Simulation summary

Crystal, Space group, Theory, Bader volume averaged over Cs sites [Å³], Bader volume averaged over Na sites [Å³], Bader volume averaged over Mn sites [Å³], Bader volume averaged over Br sites [Å³]
CsNaMn2Br6, C2/c, r2SCAN+U+rVV10, 38.6, 9.9, 15.2, 42.9